First-principles data

HISS gives interstitial C near the interface of amorphous HfO2 on amorphous InGaZn4O7 (4.3 Å into the amorphous HfO2 from interface 1, bonded to 3 O at charge +4, bonded to 1 Hf + 2 O at charge +2) (remark: one site in one model; a metastable level in HSE06; includes a wider rearrangement of the stack; not converged with the cell's size; the same calculation in HSE06 missed its lab check) a thermodynamic transition level ε(+3/+2) relative to the valence band maximum of amorphous InGaZn4O7 of 2.88 eV.